Computed values

- CaCd5O6 (space group C2/m, no. 12): r2SCAN average volume of calcium atoms by Bader partitioning 11.1 Å³, average volume of cadmium atoms by Bader partitioning 14.1 Å³, average volume of oxygen atoms by Bader partitioning 12.7 Å³
- Y3Cu4Sn2Si2 (space group Immm, no. 71), 119Sn Mössbauer resonance: r2SCAN Sn isomer shift relative to CaSnO3 or SnO2 1.63 mm/s, quadrupole splitting (QS) at the Sn site -0.95 mm/s, main component V_zz of the EFG tensor at Sn 10.9 ×10²¹ V/m², asymmetry parameter of the electric field gradient at Sn 0.59